According to r2SCAN+rVV10, a Cl atom (in Cl2HOZr; bonded to Zr; accepting an H bond from O; one of 2 alike) of the adsorbed product of the step O-ZrCl3* + H2O → O-ZrCl2(OH)* + HCl (earlier: ZrCl4 binds at O-H and loses Cl as HCl) on a-InGaZnO4 (6.9 OH/nm²) (θ = 0.86 nm⁻²) (remark: one small patch, and a learned potential made the glass; the surface is metastable, as it has a lower form; the product may have lower forms) has a bond length Cl-Zr of 2.47 Å, a hydrogen-bond length from H to its acceptor (accepted from O) of 2.41 Å and a height above the adsorbate-free surface's top heavy atom of 1.2 Å.
At the HSE06-D3(BJ)//r2SCAN+rVV10 level, the reaction H* + H* → H2(g) (recombinative desorption) at two neighbouring top atoms (Si-H and Si-H) on Si(111)-H surface (A = 1.15 nm² per surface cell) (remark: r2SCAN+rVV10 missed its lab check on barriers) shows an activation barrier of 2.41 eV, a reverse barrier (from the adsorbed products) of 0.15 eV and an overall barrier (largest rise from any state to a later one, desorption included) of 2.41 eV.